According to ωB97M-V/SMD//B3LYP-D4 with no outer waters, the aqueous conversion of [NiF4(H2O)2]⁻ (octahedral, doublet) to [NiF4(H2O)]⁻ (trigonal bipyramidal, quartet) (balanced by liquid water) (remark: not checked against measurements) has a ΔG° at 25 °C of 20.3 kJ/mol.
According to ωB97M-V/SMD//B3LYP-D4 with no outer waters, the aqueous conversion of [Hf(C9H6NO)(OH)(H2O)5]²⁺ (dodecahedral, singlet, ligand bound by 1 phenolic O and 1 ring N) to [Hf(C9H7NO)(OH)2(H2O)3]²⁺ (octahedral, singlet, ligand bound by 1 phenolic O, protonated at ring N) (balanced by liquid water; ligand, in any protonation state: 8-hydroxyquinolinate) (remark: not checked against measurements) has a ΔG° at 25 °C of -0.5 kJ/mol.
According to PBE0-D3(BJ)/SMD//B3LYP-D4 with no outer waters, the aqueous conversion of [Sn(NO3)(OH)(H2O)] (roughly pyramidal, with the ion at the apex, singlet, ligand bound by 2 O) to [Sn(NO3)(OH)(H2O)2] (seesaw, singlet, ligand bound by 1 O) (balanced by liquid water; ligand, in any protonation state: nitrate) (remark: not checked against measurements) has a ΔG° at 25 °C of 5.0 kJ/mol.
At the ωB97M-V/SMD//B3LYP-D4 with no outer waters level, the aqueous conversion of [Ti(C6H6O7)(OH)(H2O)2]⁺ (distorted octahedral, singlet, ligand bound by 1 alcohol O and 2 carboxyl O, protonated at carboxyl O ×2) to [TiO(C6H7O7)(H2O)2]⁺ (octahedral, singlet, ligand bound by 1 alcohol OH and 2 carboxyl O, protonated at carboxyl O ×2 and coordinated alcohol O) (balanced by liquid water; ligand, in any protonation state: citrate) (remark: not checked against measurements) shows a ΔG° at 25 °C of 13.2 kJ/mol.
At the r2SCAN-D4/SMD//B3LYP-D4 with no outer waters level, the aqueous conversion of [Mg(C2H7O7P2)(H2O)4]⁺ (octahedral, singlet, ligand bound by 2 phosphoryl O, protonated at alcohol O and phosphoryl O ×3) to [Mg(C2H7O7P2)(H2O)5]⁺ (octahedral, singlet, ligand bound by 1 phosphoryl O, protonated at alcohol O and phosphoryl O ×3) (balanced by liquid water; ligand, in any protonation state: 1-hydroxyethane-1,1-diphosphonate) (remark: not checked against measurements) shows a ΔG° at 25 °C of 5.3 kJ/mol.
According to r2SCAN-D4/SMD//B3LYP-D4 with no outer waters, the aqueous conversion of [Ce(C3H2O4)2(H2O)4]⁻ (square antiprismatic, doublet, ligand bound by 4 carboxyl O) to [Ce(C3H2O4)2(H2O)3]⁻ (pentagonal bipyramidal, doublet, ligand bound by 4 carboxyl O) (balanced by liquid water; ligand, in any protonation state: malonate) (remark: not checked against measurements; Ce's f orbital was held fixed, which can move it by several kJ/mol) has a ΔG° at 25 °C of 5.8 kJ/mol.
According to LC-ωPBE-D3(BJ)/SMD//B3LYP-D4 with no outer waters, the aqueous conversion of [CeF4(OH)(H2O)2]⁻ (pentagonal bipyramidal, singlet) to [CeF4(OH)]⁻ (trigonal bipyramidal, singlet) (equation balanced using liquid H2O) (remark: not checked against measurements) has a ΔG° at 25 °C of -19.4 kJ/mol.
At the ωB97M-V/SMD//B3LYP-D4 with 12 explicit outer waters and a learned potential's vibrations level, the aqueous conversion of [Ce(C4H4O5)(H2O)6]⁺ (capped square antiprismatic, doublet, ligand bound by 1 alcohol OH and 2 carboxyl O, protonated at coordinated alcohol O) to [Ce(C4H4O5)(H2O)7]⁺ (dodecahedral, doublet, ligand bound by 1 carboxyl O, protonated at alcohol O) (balanced by liquid water; ligand, in any protonation state: L-malate) (remark: not checked against measurements; unsure by about 10 kJ/mol) shows a ΔG° at 25 °C of 25.0 kJ/mol.
According to PBE0-D3(BJ)/SMD//B3LYP-D4 with no outer waters, the aqueous conversion of [Ce(C2O4)2(OH)(H2O)2]²⁻ (distorted capped trigonal prismatic, doublet, ligand bound by 4 carboxyl O) to [Ce(C2O4)2(OH)(H2O)]²⁻ (trigonal prismatic, doublet, ligand bound by 4 carboxyl O) (balanced by liquid water; ligand, in any protonation state: oxalate) (remark: not checked against measurements) has a ΔG° at 25 °C of -10.3 kJ/mol.
According to LC-ωPBE-D3(BJ)/SMD//B3LYP-D4 with no outer waters, the aqueous conversion of [B(C2H3O2)2(OH)(H2O)] (tetrahedral, singlet, ligand bound by 2 carboxyl O) to [B(C2H3O2)2(OH)] (trigonal planar, singlet, ligand bound by 2 carboxyl O) (balanced by liquid water; ligand, in any protonation state: acetate) (remark: not checked against measurements) has a ΔG° at 25 °C of 10.3 kJ/mol.
According to ωB97M-V/SMD//B3LYP-D4 with no outer waters, the aqueous conversion of [Mo(C6H6O7)(OH)2(H2O)] (distorted octahedral, triplet, ligand bound by 1 alcohol OH and 2 carboxyl O, protonated at carboxyl O and coordinated alcohol O) to [MoO(C6H6O7)(H2O)3] (octahedral, singlet, ligand bound by 1 alcohol O and 1 carboxyl O, protonated at carboxyl O ×2) (balanced by liquid water; ligand, in any protonation state: citrate) (remark: not checked against measurements) has a ΔG° at 25 °C of 5.5 kJ/mol.
According to PBE0-D3(BJ)/SMD//B3LYP-D4 with no outer waters, the aqueous conversion of [Cu(C4H4O5)(H2O)3]⁻ (roughly seesaw, singlet, ligand bound by 1 carboxyl O, protonated at alcohol O) to [Cu(C4H4O5)(H2O)]⁻ (T-shaped, singlet, ligand bound by 1 alcohol OH and 1 carboxyl O, protonated at coordinated alcohol O) (balanced by liquid water; ligand, in any protonation state: L-malate) (remark: not checked against measurements) has a ΔG° at 25 °C of -12.5 kJ/mol.
At the r2SCAN-D4/SMD//B3LYP-D4 with no outer waters level, the aqueous conversion of [Mg(C4H3O6)(H2O)4]⁻ (octahedral, singlet, ligand bound by 1 alcohol O and 1 alcohol OH, protonated at coordinated alcohol O) to [Mg(C4H3O6)(H2O)3]⁻ (octahedral, singlet, ligand bound by 1 alcohol O, 1 alcohol OH and 1 carboxyl O, protonated at coordinated alcohol O) (balanced by liquid water; ligand, in any protonation state: L-tartrate) (remark: not checked against measurements) shows a ΔG° at 25 °C of -3.2 kJ/mol.
According to PBE0-D3(BJ)/SMD//B3LYP-D4 with no outer waters, the aqueous conversion of [Fe(H3SiO4)2(H2O)4] (octahedral, quintet, ligand bound by 2 O, protonated at O ×6) to [Fe(H3SiO4)2(H2O)3] (trigonal bipyramidal, quintet, ligand bound by 2 O, protonated at O ×6) (balanced by liquid water; ligand, in any protonation state: silicate) (remark: not checked against measurements) has a ΔG° at 25 °C of -10.6 kJ/mol.
At the ωB97M-V/SMD//B3LYP-D4 with no outer waters level, the aqueous conversion of [WO2(C2HO4)(C2O4)(H2O)]⁻ (distorted octahedral, singlet, ligand bound by 3 carboxyl O, protonated at carboxyl O) to [WO(C2O4)2(OH)]⁻ (octahedral, singlet, ligand bound by 4 carboxyl O) (balanced by liquid water; ligand, in any protonation state: oxalate) (remark: not checked against measurements) shows a ΔG° at 25 °C of -4.4 kJ/mol.
At the r2SCAN-D4/SMD//B3LYP-D4 with no outer waters level, the aqueous conversion of [Ce(C10H13N2O8)(H2O)2] (distorted dodecahedral, doublet, ligand bound by 2 amine N and 4 carboxyl O, protonated at carboxyl O) to [Ce(C10H13N2O8)] (octahedral, doublet, ligand bound by 2 amine N and 4 carboxyl O, protonated at carboxyl O) (balanced by liquid water; ligand, in any protonation state: ethylenediaminetetraacetate) (remark: not checked against measurements; Ce's f orbital was held fixed, which can move it by several kJ/mol) shows a ΔG° at 25 °C of 15.8 kJ/mol.
At the LC-ωPBE-D3(BJ)/SMD//B3LYP-D4 with no outer waters level, the aqueous conversion of [Ge(H2PO4)2(OH)3]⁻ (trigonal bipyramidal, singlet, ligand bound by 2 phosphoryl O, protonated at phosphoryl O ×4) to [Ge(HPO4)(H2PO4)(OH)2]⁻ (tetrahedral, singlet, ligand bound by 2 phosphoryl O, protonated at phosphoryl O ×3) (balanced by liquid water; ligand, in any protonation state: phosphate) (remark: not checked against measurements) shows a ΔG° at 25 °C of -15.7 kJ/mol.
At the r2SCAN-D4/SMD//B3LYP-D4 with no outer waters level, the aqueous conversion of [Zr(C2H5O2)(OH)(H2O)5]²⁺ (distorted capped octahedral, singlet, ligand bound by 1 alcohol O, protonated at alcohol O) to [Zr(C2H6O2)(OH)2(H2O)4]²⁺ (pentagonal bipyramidal, singlet, ligand bound by 1 alcohol OH, protonated at alcohol O and coordinated alcohol O) (balanced by liquid water; ligand, in any protonation state: ethylene glycol) (remark: not checked against measurements) shows a ΔG° at 25 °C of 14.1 kJ/mol.
At the PBE0-D3(BJ)/SMD//B3LYP-D4 with no outer waters level, the aqueous conversion of [Zr(H3SiO4)2(OH)3(H2O)]⁻ (distorted octahedral, singlet, ligand bound by 2 O, protonated at O ×6) to [Zr(H3SiO4)2(OH)3(H2O)]⁻ (octahedral, singlet, ligand bound by 2 O, protonated at O ×6) (ligand, in any protonation state: silicate) (remark: not checked against measurements) shows a ΔG° at 25 °C of -8.4 kJ/mol.
According to PBE0-D3(BJ)/SMD//B3LYP-D4 with no outer waters, the aqueous conversion of [Ce(H2P2O7)(H2O)7]⁺ (capped square antiprismatic, doublet, ligand bound by 2 phosphoryl O, protonated at phosphoryl O ×2) to [Ce(H2P2O7)(H2O)7]⁺ (dodecahedral, doublet, ligand bound by 1 phosphoryl O, protonated at phosphoryl O ×2) (ligand, in any protonation state: pyrophosphate) (remark: not checked against measurements) has a ΔG° at 25 °C of 4.1 kJ/mol.
At the LC-ωPBE-D3(BJ)/SMD//B3LYP-D4 with no outer waters level, the aqueous conversion of [Hg(NO3)2(H2O)4] (distorted octahedral, singlet, ligand bound by 2 O) to [Hg(NO3)2(H2O)2] (seesaw, singlet, ligand bound by 2 O) (balanced by liquid water; ligand, in any protonation state: nitrate) (remark: not checked against measurements) shows a ΔG° at 25 °C of -24.3 kJ/mol.
According to PBE0-D3(BJ)/SMD//B3LYP-D4 with no outer waters, the aqueous conversion of [Ti(H2PO4)2(OH)3(H2O)]⁻ (octahedral, singlet, ligand bound by 2 phosphoryl O, protonated at phosphoryl O ×4) to [Ti(HPO4)(H2PO4)(OH)2(H2O)]⁻ (octahedral, singlet, ligand bound by 3 phosphoryl O, protonated at phosphoryl O ×3) (balanced by liquid water; ligand, in any protonation state: phosphate) (remark: not checked against measurements) has a ΔG° at 25 °C of -7.2 kJ/mol.
According to ωB97M-V/SMD//B3LYP-D4 with 12 explicit outer waters and a learned potential's vibrations, the aqueous conversion of [Ba(C2H4O7P2)(H2O)4]²⁻ (capped trigonal prismatic, singlet, ligand bound by 3 phosphoryl O, protonated at alcohol O) to [Ba(C2H4O7P2)(H2O)6]²⁻ (square antiprismatic, singlet, ligand bound by 2 phosphoryl O, protonated at alcohol O) (balanced by liquid water; ligand, in any protonation state: 1-hydroxyethane-1,1-diphosphonate) (remark: not checked against measurements; unsure by about 10 kJ/mol) has a ΔG° at 25 °C of 8.0 kJ/mol.
According to LC-ωPBE-D3(BJ)/SMD//B3LYP-D4 with no outer waters, the aqueous conversion of [Mn(C2H3O2)(OH)(H2O)4] (distorted octahedral, sextet, ligand bound by 1 carboxyl O) to [Mn(C2H3O2)(OH)(H2O)2] (trigonal bipyramidal, sextet, ligand bound by 2 carboxyl O) (balanced by liquid water; ligand, in any protonation state: acetate) (remark: not checked against measurements) has a ΔG° at 25 °C of -18.1 kJ/mol.